DFT results

1. amorphous As2Se3, reaction Se-Se + H2O → Se-OH + H-Se of one molecule with one Se-Se bond, at one 2.37 Å bond picked as typical, with the attacked Se bonded to 1 Se and 1 As, and the leaving Se to 1 Se and 1 As at an angle of 101° to the bond, with the molecule beside it, before it reacts: r²SCAN+rVV10 (remark: a learned potential made the glass) QTAIM charge of the attacked Se center -0.16 e, Bader effective charge of the departing Se atom -0.19 e, Bader effective charge of the O atom originating from the molecule -1.24 e, Bader charge on the transferred H atom 0.60 e